DFT results

An O atom (bonded to 3 In; 3.47 Å from the defect) at interstitial H (charge +1; as a hydroxyl; nearest metals In at 2.6 Å, In at 2.7 Å, In at 2.8 Å, In at 2.9 Å and In at 3.1 Å) in am-In2O3 was studied in LAK on r2SCAN geometries (remark: such values missed their lab check; a learned potential made the glass), where its quadrupole coupling C_Q of ¹⁷O equals 2.55 MHz.
Within HSE06 on r2SCAN geometries, an O atom (bonded to 4 In; 3.11 Å from the defect) at an O vacancy holding one H (charge +1; as H on metal; the missing O was bonded to 3 In and 1 Zn; nearest metals Zn at 2.0 Å, In at 2.2 Å, In at 2.5 Å, In at 2.5 Å and In at 3.6 Å) in amorphous In-Ga-Zn oxide (In:Ga:Zn = 3:1:2) (remark: such values missed their lab check; a learned potential made the glass) is found to have a quadrupole coupling C_Q of ¹⁷O of 2.35 MHz.